1. a free-standing (011) film of 8 cation layers cut from polar orthorhombic (Pca21) HfO2, polar axis c, at +3% biaxial strain, with 1 × (OH⁻ added on the positive face and H⁺ added on the negative face) per 39 Å² cell: LDA on r2SCAN+rVV10 geometries (remark: not checked against measurements; rough, as the bare film leaves this phase) total-energy change per pair of compensating surface charges, relative to the bare film, with H<sub>2</sub>O consumed (negative if favored) -1.318 eV